formula & space group & case & theory & remark & result \\
\hline
Mo2GaC MAX phase & P63/mmc & +2% uniaxial strain along [1-100] & HSE & - & density of states within about 0.2 eV of the Fermi level 0.445 states/eV per atom; energy relative to the unstrained cell 3.221 meV/atom; uniaxial stress, positive in tension 3.944 GPa \\
TiAg5 & No. 123 & - & HSE & doubtful: a missing or small moment may come from starting with too little spin, or none & density of states within about 0.2 eV of the Fermi level 0.515 states/eV per atom \\
WPt2Cu & No. 47 & at the lattice parameters of WRh2Cu & HSE & - & density of states within about 0.2 eV of the Fermi level 0.530 states/eV per atom; mean Fermi velocity 5.080 10⁵ m/s \\
RuCoNiAl3 & No. 99 & - & rMS-RPBEl & - & density of states within about 0.2 eV of the Fermi level 0.350 states/eV per atom \\
Heusler VNi2Ga & - & - & N12 & - & density of states within about 0.2 eV of the Fermi level 0.865 states/eV per atom; mean Fermi velocity 2.261 10⁵ m/s \\
Ta2TiMoSi4 & No. 25 & - & GGA-PBEsol & - & density of states within about 0.2 eV of the Fermi level 0.458 states/eV per atom; shear modulus (Hill average) 55.44 GPa; Young's modulus (Hill average) 151.2 GPa; Poisson's ratio (Hill average) 0.364; longitudinal speed of sound in a polycrystal 5.510 km/s; transverse speed of sound in a polycrystal 2.551 km/s \\
TiZrWN3 & No. 174 & - & r2SCAN+SOC & - & density of states within about 0.2 eV of the Fermi level 0.505 states/eV per atom; Drude plasma energy (mean over directions) 3.242 eV; Drude plasma energy (in the basal plane) 3.427 eV; Drude plasma energy (along c) 2.836 eV; resistivity times mean free path, ρλ (mean over directions) 15.28 10⁻¹⁶ Ω m²; resistivity times mean free path, ρλ (in the basal plane) 14.06 10⁻¹⁶ Ω m² \\
antiperovskite La3InO & - & at 1 gigapascals & WC & - & density of states within about 0.2 eV of the Fermi level 0.633 states/eV per atom \\
alpha-yttrium dicarbide & - & +1% biaxial strain parallel to (001) & rev-vdW-DF2 & - & density of states within about 0.2 eV of the Fermi level 0.259 states/eV per atom; mean Fermi velocity 9.249 10⁵ m/s; energy relative to the unstrained cell 2.195 meV/atom; mean in-plane stress, positive in tension 2.517 GPa \\
Sc3S2 & R-3m & +4.5% shear strain between [11-20] and [0001] & HSE & - & density of states within about 0.2 eV of the Fermi level 0.585 states/eV per atom; energy relative to the unstrained cell 7.402 meV/atom; shear stress 2.687 GPa \\
RhCu2Ga & No. 123 & - & r²SCAN & - & density of states within about 0.2 eV of the Fermi level 0.213 states/eV per atom; mean Fermi velocity 7.040 10⁵ m/s \\
NbRuIrMo & No. 47 & - & HSE & - & density of states within about 0.2 eV of the Fermi level 0.738 states/eV per atom; mean Fermi velocity 7.005 10⁵ m/s \\
MgWCl6 & No. 148 & - & r2SCAN+SOC & - & density of states within about 0.2 eV of the Fermi level 1.030 states/eV per atom \\
TaRuNiCu & Pmmm & -0.8% biaxial strain in the (001) plane & r²SCAN & - & density of states within about 0.2 eV of the Fermi level 0.198 states/eV per atom; mean Fermi velocity 4.067 10⁵ m/s; energy relative to the unstrained cell 2.278 meV/atom; mean in-plane stress, positive in tension -3.549 GPa \\
Co2NiAl & No. 123 & -3% [110] uniaxial strain, lateral dimensions fixed & HSE & - & density of states within about 0.2 eV of the Fermi level 0.266 states/eV per atom; spin polarisation near the Fermi level 1.05 %; largest spin moment on one atom 1.964 μB; energy relative to the unstrained cell 14.08 meV/atom; uniaxial stress, positive in tension -13.62 GPa \\
Pd5Sn & No. 12 & - & WC & - & density of states within about 0.2 eV of the Fermi level 0.603 states/eV per atom \\
Zr4CoPd & P4/mmm & - & r2SCAN+rVV10 & - & density of states within about 0.2 eV of the Fermi level 0.818 states/eV per atom; spin polarisation near the Fermi level 4.31 %; largest spin moment on one atom 1.507 μB \\
CuPd & No. 156 & at the lattice parameters of RhPd & GGA-PBEsol & - & density of states within about 0.2 eV of the Fermi level 0.620 states/eV per atom; mean Fermi velocity 5.232 10⁵ m/s; Drude plasma energy (mean over directions) 6.239 eV; Drude plasma energy (in the basal plane) 6.706 eV; Drude plasma energy (along c) 5.178 eV; resistivity times mean free path, ρλ (mean over directions) 8.078 10⁻¹⁶ Ω m² \\
BaSn3Pd & No. 107 & - & r2SCAN+D3(BJ)-ATM & - & density of states within about 0.2 eV of the Fermi level 0.324 states/eV per atom \\
LaMg2Zn2 & I4/mmm & - & DFT-LDA & - & density of states within about 0.2 eV of the Fermi level 0.891 states/eV per atom \\
Sc3Zn2Cd & No. 123 & - & GGA-PBEsol & - & density of states within about 0.2 eV of the Fermi level 0.977 states/eV per atom; shear modulus (Hill average) 44.69 GPa; Young's modulus (Hill average) 113.1 GPa; elastic constant C11 115.8 GPa; elastic constant C12 58.09 GPa; elastic constant C13 67.63 GPa \\
T′-lanthanum cuprate & No. 139 & -2.25% biaxial strain parallel to (100) & AM05 & - & density of states within about 0.2 eV of the Fermi level 0.159 states/eV per atom; energy relative to the unstrained cell 9.793 meV/atom; mean in-plane stress, positive in tension -4.882 GPa \\
PtRh2 & No. 139 & - & SCAN & - & density of states within about 0.2 eV of the Fermi level 1.445 states/eV per atom; mean Fermi velocity 4.620 10⁵ m/s \\
BaPdCdGa & No. 160 & - & vdW-DF3-opt2 & - & density of states within about 0.2 eV of the Fermi level 0.647 states/eV per atom; mean Fermi velocity 4.565 10⁵ m/s \\
HfAu2In & No. 123 & - & DFT-LDA & - & density of states within about 0.2 eV of the Fermi level 0.662 states/eV per atom; mean Fermi velocity 5.042 10⁵ m/s \\
Ti3Rh2CoAl3 & No. 189 & - & r2SCAN+rVV10 & - & density of states within about 0.2 eV of the Fermi level 0.490 states/eV per atom; spin polarisation near the Fermi level 11.92 %; largest spin moment on one atom 0.755 μB \\
CaYCdAg & No. 216 & - & GGA-PBEsol & - & density of states within about 0.2 eV of the Fermi level 0.714 states/eV per atom; mean Fermi velocity 4.682 10⁵ m/s; shear modulus (Hill average) 24.72 GPa; Young's modulus (Hill average) 64.40 GPa; elastic constant C11 74.77 GPa; elastic constant C12 44.19 GPa \\
Zr3Te & No. 221 & - & r²SCAN & - & density of states within about 0.2 eV of the Fermi level 1.139 states/eV per atom; Drude plasma energy (mean over directions) 4.999 eV; resistivity times mean free path, ρλ (mean over directions) 9.123 10⁻¹⁶ Ω m² \\
MoP & P-6m2 & +1.5% biaxial strain in the (0001) plane & WC & - & density of states within about 0.2 eV of the Fermi level 0.432 states/eV per atom; mean Fermi velocity 5.729 10⁵ m/s; energy relative to the unstrained cell 7.628 meV/atom; mean in-plane stress, positive in tension 5.389 GPa \\
NiAlGe & No. 129 & - & HSE & - & density of states within about 0.2 eV of the Fermi level 0.263 states/eV per atom \\
LaNiCuGa & No. 160 & - & vdW-DF2 & - & density of states within about 0.2 eV of the Fermi level 0.711 states/eV per atom; mean Fermi velocity 3.835 10⁵ m/s \\
InAl3Sb4 & No. 139 & - & r²SCAN & - & density of states within about 0.2 eV of the Fermi level 0.524 states/eV per atom \\